[r²SCAN] Hf₃S₂SeTe₃ (space group R3) (remark: doubtful: it includes the strain energy of another functional's geometry): ΔEf = -1.35 eV/atom